Simulation summary

PET-OMat-S (machine-learned potential) gives Al$_{2}$BP$_{3}$ (No. 156) (at 4.5 GPa) a κ$_{l}$,avg (300 K) of 35.83 W m⁻¹ K⁻¹, a 300 K lattice thermal conductivity (LTC) transverse to the c axis of 37.94 W m⁻¹ K⁻¹, a c-axis κ$_{lat}$ at 300 K of 31.60 W m⁻¹ K⁻¹ and an average lattice thermal conductivity of the isotopically pure crystal at 300 K of 36.00 W m⁻¹ K⁻¹.